Simulation summary

beta-silicon nitride, magnesium replacing silicon adjacent to boron replacing silicon, charge -2, spin 1/2, about Cs symmetry, nucleus: N with 1 B at 1.56 Å, 1 Si at 1.74 Å and 1 Mg at 2.00 Å, with the most spin
functional: HSE06
a<sub>iso</sub>(¹⁴N): 27.4 MHz
dipolar hyperfine coupling T of ¹⁴N (A∥ = A<sub>iso</sub> + 2T): 38.1 MHz
quadrupolar coupling constant C<sub>Q</sub> for nitrogen-14: 5.07 MHz
η<sub>Q</sub>: 0.87
spin density integrated over the atom's Voronoi cell: 0.791 electrons
s-projected spin magnetization within the atom's PAW sphere: 0.020 electrons

BN in F-43m, B on N's site, charge +1, spin 1/2, about Cs symmetry, nucleus: N with 4 B at 1.55 to 1.57 Å, 2.54 Å from the atom with the most spin, mean of 2 alike
functional: PBEsol on HSE06 geometries
remark: the ground state is unsure
a<sub>iso</sub>(¹⁴N): 5.59 MHz
dipolar hyperfine coupling T of ¹⁴N (A∥ = A<sub>iso</sub> + 2T): 2.60 MHz
quadrupolar coupling constant C<sub>Q</sub> for nitrogen-14: 0.22 MHz
spin density integrated over the atom's Voronoi cell: 0.042 electrons